{"compound": "beta′-MoO3", "space_group": "P2_1/c", "method": "rev-vdW-DF2", "relative energy of a competing Pnma phase (this structure = 0) [eV atom⁻¹]": 0.025, "relative energy of a competing Cmcm phase (this structure = 0) [eV atom⁻¹]": 0.009, "relative energy of a competing P212121 phase (this structure = 0) [eV atom⁻¹]": 0.003}